Simulation summary

1. W2Mo3 (#12): r2SCAN meta-GGA density of states within about 0.2 eV of the Fermi energy 0.510 states/eV per atom